Within LAK on r2SCAN geometries, an O atom (bonded to 1 In and 3 Zn; to 2 In and 2 Zn without the defect; 3.69 Å from the defect) at interstitial H (charge -1; as a hydroxyl; nearest metals Zn at 2.7 Å, In at 2.7 Å, Zn at 2.8 Å, Zn at 3.1 Å and Zn at 3.1 Å) in amorphous In-Zn oxide (In:Zn = 1:2) (remark: such values missed their lab check; a learned potential made the glass; it may ionize in a larger cell; metals trap two of the electrons, and in HSE06 such forms are almost never as stable as charge +1; includes a lasting rearrangement of the glass) is found to have a ¹⁷O quadrupolar coupling constant C_Q of -2.20 MHz.
Within LAK on r2SCAN geometries, an O atom (bonded to 3 In; 2.97 Å from the defect) at an O vacancy holding one H (charge -1; as H on metal; the missing O was bonded to 2 In and 2 Zn; nearest metals Zn at 2.1 Å, Zn at 2.2 Å, In at 2.5 Å, In at 2.5 Å and In at 3.2 Å) in amorphous indium-zinc oxide (2:1 In:Zn) (remark: such values missed their lab check; a learned potential made the glass; the structure isn't a minimum in HSE06; it may ionize in a larger cell; metals trap two of the electrons, and in HSE06 such forms are almost never as stable as charge +1; includes a lasting rearrangement of the glass) is found to have a ¹⁷O quadrupolar coupling constant C_Q of 4.93 MHz.
A surface O atom (bonded to H and Ga; accepting an H bond from O, donating an H bond to O; 0.1 Å below the adsorbate-free surface's top heavy atom; one of 2 alike) beside the adsorbed product of the step O-H* + ZnEt2 → O-ZnEt* + C2H6 on GaN(0001), with OH on three in four of the top Ga atoms and H2O on the rest (coverage 0.95 per nm²) was studied in HSE06 ΔSCF on r2SCAN+rVV10 geometries (remark: its lab check passed, but had no case like this; the slab has an unscreened polarization field; the surface is metastable, as it has a lower form; the slab's own field lowers the top's lines by roughly 0.2 eV against the substrate's; the product may have lower forms), where its O 1s BE (vs. E_vac of the adsorbate-free surface, one-point calibration to experiment) equals 536.44 eV.
A substitutional Mo impurity at the Ge site in rutile GeO2 (space group P42/mnm) (net spin 0 μB at charge +2 and 1 μB at charge +1) was studied in DD-r2SCAN (remark: such values missed their lab check), where its reorganization energy in charge state +2, from the optimized geometry of charge state +1 equals 0.91 eV, its Huang–Rhys S of the final charge state +2 after a vertical transition at the geometry of charge state +1 equals 21, its ħΩ (charge +2, +2/+1 configuration coordinate) equals 34 meV, its reorganization energy in charge state +1, from the optimized geometry of charge state +2 equals 1.14 eV, its Huang–Rhys S of the final charge state +1 after a vertical transition at the geometry of charge state +2 equals 27 and its ħΩ (charge +1, +2/+1 configuration coordinate) equals 36 meV.
Within r2SCAN+rVV10, AlN, layered hexagonal, buckling suppressed by constraint, cation-site dopants Ca (8.33%) and Hf (8.33%) (clamped to the wurtzite phase's (0001) plane at -1% biaxial strain, one quasi-random Al40Ca4Hf4N48 cell) (remark: not checked against measurements) is found to have a total energy difference with respect to the wurtzite-phase film of 436.6 meV per formula unit.
Within r2SCAN on r2SCAN+rVV10 geometries, an N atom (in C6H18MoN3; bonded to 2 C and Mo; accepting an H bond from O; one of 3 alike) of the adsorbed product of the step O-H* + Mo(NMe2)4 → O-Mo(NMe2)3* + HNMe2 on α-cristobalite SiO2(101) surface with 4.9 single silanol groups per nm² (coverage 0.61 per nm²) (remark: the product may have lower forms) is found to have a N Bader charge (ground state) of -1.19 e, a Bader charge on N in the core-hole state, including the charge of the hole of -1.18 e, a change in adsorbate Bader electron population from the ground state to the core-hole state (overestimates electron transfer) of 0.15 and a spread of initial-state N 1s binding-energy shifts over like sites (maximum minus minimum) of 0.23 eV.
Within r2SCAN+rVV10, a surface Ru atom (bonded to H and 9 Ru, and to C of the adsorbate; level with the adsorbate-free surface's top heavy atom) beside intact adsorbed CpH on bare Ru(0001) surface (coverage 0.99 per nm²) is found to have a d_Ru-H of 1.95 Å, a minimum Ru–Ru bond length of 2.57 Å, a Ru-Ru bond length (max) of 2.73 Å and an interatomic distance of the Ru-C bond (substrate to adsorbate) of 2.60 Å.
vacancy-compensated Ga-doped Pca2₁ ZrO2, Ga on 12.5% of cation sites and vacancies on 3.12% of O sites (clamped to the polar phase's (001) plane at -2% biaxial strain, in its own lowest orientation, one quasi-random Zr28Ga4O62 cell) was studied in PBEsol (remark: not checked against measurements), where its shortest pseudocubic lattice parameter equals 4.936 Å, its intermediate pseudo-cubic cell parameter equals 5.144 Å and its largest pseudocubic lattice parameter equals 5.275 Å.